{"compound": "4H-SiC (P63mc) with Sb on 0.781% of the C sites (3.8×10²⁰ cm⁻³)", "system": "periodic array of neutral dopants, site beside 4 Si (hexagonal), at the undoped r2SCAN lattice, site symmetry 3m, no spin-orbit coupling", "method": "TASK on r²SCAN geometries", "remark": "not checked against measurements; another form is close in energy, and other methods may prefer it; the valence band edge is ill-defined", "calculated centroid of the Sb p-derived gap state above the VBM [eV]": 0.12, "calculated lowest energy of the Sb-derived p level in the gap, relative to the valence band maximum [eV]": -0.18, "calculated top of the antimony p in-gap level with respect to the valence-band top [eV]": 0.32, "occupancy f of the Sb-p gap level [%]": 100, "Sb site projection of the Sb p impurity level in the gap [%]": 27}